CsHgScSe3 (P21/m) by r2SCAN, of the electrons alone, at long wavelengths => double refraction 0.644, refractive index n 2.513
HgAl2Te4 (I-4) by r2SCAN, of the electrons alone, at long wavelengths => double refraction 0.065, refractive index n 2.878
lithium chlorite (P4₂/ncm) by r2SCAN, of the electrons alone => double refraction 0.049, refractive index n 1.606
yttrium metaborate (C2/c) by r2SCAN, of the electrons alone, at long wavelengths => double refraction 0.081, refractive index n 1.772